Computed values

BaPbAc2Ni2Ru2O12 (R-3) / DFT (r2SCAN) (remark: the magnetic order is undecided) / magnetization M: 0.10 μB per atom
CuCoF3 (P-1) / r²SCAN+U (remark: the magnetic order is undecided) / magnetization M: 0.02 μB per atom
Er2Al3N5 (Pca2_1) / DFT (r2SCAN) (remark: 4f moments left out) / magnetization M: 0.00 μB per atom
GeV2S5 (C2/m) / r²SCAN+rVV10 / magnetization M: 0.00 μB per atom
YMoAlC (I4mm) / DFT (r2SCAN) / magnetization M: 0.00 μB per atom
YMn3GaGe (P-6m2) / DFT (r2SCAN) / magnetization M: 0.00 μB per atom
Mg19SbC2ON7S2 (P6_3/mmc) / DFT (r2SCAN) / magnetization M: 0.00 μB per atom
Sc2GeSb2S8 (C2/m) / HSE06+D3 / magnetization M: 0.00 μB per atom
xenon dibromide (XeBr2) (P4/m) / r²SCAN+rVV10 / magnetization M: 0.00 μB per atom
Er2Mn3Si (R-3m) / DFT (r2SCAN) (remark: 4f moments left out) / magnetization M: 0.00 μB per atom
CuBiSb2 (P-3m1) / r²SCAN+rVV10 / magnetization M: 0.00 μB per atom
Nb2In (P-3m1) / DFT (r2SCAN) / magnetization M: 0.00 μB per atom
CuAl3O6 (Pna2_1) / DFT (r2SCAN) / magnetization M: 0.00 μB per atom
CuZn3O3 (Cmc21) / DFT (r2SCAN) / magnetization M: 0.00 μB per atom
Ti2SiS5 (P-1) / r²SCAN+rVV10 (remark: the magnetic order is undecided) / magnetization M: 0.12 μB per atom
CsBiBr2 (P4/mmm) / DFT (r2SCAN) / magnetization M: 0.00 μB per atom
Ag2Ge2RuS5 (P2_1/c) / r²SCAN+rVV10 / magnetization M: 0.00 μB per atom
DyZr3N2 (P-1) / DFT (r2SCAN) (remark: 4f moments left out) / magnetization M: 0.00 μB per atom
Ba4Be4Si19 (I-43m) / DFT (r2SCAN) / magnetization M: 0.00 μB per atom
magnesium tantalate (MgTa2O6) (Pbcn) / r²SCAN+rVV10 / magnetization M: 0.00 μB per atom
Li2NbN2F (P-3m1) / hybrid DFT (HSE06) / magnetization M: 0.00 μB per atom
Mg3ZrO5 (Pca2_1) / DFT (r2SCAN) / magnetization M: 0.00 μB per atom
Au4Bi2S (Cmmm) / r²SCAN+rVV10 / magnetization M: 0.00 μB per atom
RhNbO4 (P2_12_12) / DFT (r2SCAN) / magnetization M: 0.00 μB per atom